Simulation summary

HSE06@PBE gives a two-dimensional structure of PtS2 an ionisation energy of 6.98 eV. PBE predicts that a two-dimensional structure of GaTe (+0.75% biaxial strain in its plane) has an ionisation energy of 5.29 eV. HSE06 gives a two-dimensional structure of SnSe (+3% biaxial strain in its plane) an ionisation energy of 4.81 eV. PBEsol predicts that a two-dimensional structure of AlNbAs2Br2 (-1.6% biaxial strain in its plane) (remark: doubtful) has an ionisation energy of 5.21 eV. PBEsol gives a sheet of SnSSe (+2.4% uniaxial strain along a shortest lattice vector) (remark: doubtful) an ionisation energy of 6.32 eV. PBEsol gives a two-dimensional structure of Sn3PbO4 (-1.6% uniaxial strain in its plane, at right angles to a shortest lattice vector) (remark: doubtful) an ionisation energy of 5.49 eV. PBE gives a two-dimensional structure of In3GaSe3S (remark: doubtful) an ionisation energy of 5.91 eV. r2SCAN predicts that a two-dimensional structure of SnTe has an ionisation energy of 4.27 eV. SCAN gives a two-dimensional structure of ordered MoS1.5Se0.5 (+1.5% uniaxial strain along a shortest lattice vector) (remark: doubtful) an ionisation energy of 5.74 eV. LDA predicts that a two-dimensional structure of BiGaTe3 (remark: doubtful) has an ionisation energy of 4.43 eV. LDA predicts that a two-dimensional structure of SnSe2 (+1.2% biaxial strain in its plane) has an ionisation energy of 6.24 eV. rSCAN predicts that a two-dimensional structure of PtSSe (remark: doubtful) has an ionisation energy of 6.68 eV.